We ran CHGNet 0.3.0 (machine-learned potential) on tetragonal Au (gold) in I4/mmm, No. 139 (remark: doubtful) and found that its bulk modulus is 107 GPa. When Au (fcc, Fm-3m) is measured, the bulk modulus is 180 GPa.

We ran PBE on perovskite cadmium metastannate (remark: doubtful: it includes the strain energy of another functional's geometry) and found that its formation enthalpy is -1.27 eV per atom.